Calculated properties

crystal & system & theory & remark & segregation energy from the same sort of site in bulk NiAl (negative if bound) (most stable site) [eV] \\
\hline
C_i at the Σ9(221)[1$\bar{1}$0] STGB in NiAl (CsCl type) & 1.35 solute atoms per nm² & r²SCAN & not checked against measurements; a lower structure may exist & -1.14 \\